First-principles data

* conversion of adsorbed C5H4Et and one O adatom into the adsorbates cyclo[C(CHCH<sub>3</sub>)CHCHCHCH] and OH on Ru(10-11): rev-vdW-DF2 (remark: this method missed its lab check) activation energy relative to the separately adsorbed reactants 1.20 eV
* step in which adsorbed H<sub>2</sub>O and adsorbed Br react to give adsorbed HBr and adsorbed OH on Mo(111): rev-vdW-DF2 (remark: this method missed its lab check; the saddle is mainly another motion than the bond's breaking) activation energy relative to the separately adsorbed reactants 1.51 eV